Computed values

Crystal & Case & Method & Remark & d$_{TS}$(Mo-Br), breaking bond [Å] & Transition-state net Bader charge of the adsorbate [e] & ΔE$_{ZPE}$‡ for the forward reaction [eV] \\
\hline
surface reaction MoBr$_{4}$_ads → MoBr$_{3}$_ads + Br_ads on Mo(110) with 8.0 × 10¹⁴ cm⁻² of preadsorbed N & A = 1.12 nm² & rev-vdW-DF2 & the saddle has no imaginary mode on a rigid slab; the layer rearranges into a higher form than its reference, and a lower one may exist & 3.57 & -0.41 & -0.01 \\